When the HCOOH adsorbate on the Ir(111) slab with a pre-existing adlayer of 1.9 Cp rings/nm² (1.61 nm² cell) is calculated with r²SCAN+rVV10//rev-vdW-DF2 (remark: the same calculation in rev-vdW-DF2 missed its lab check on clean surfaces; the layer has a lower arrangement that the search missed), the energy of adsorption (negative = exothermic) is -0.82 eV.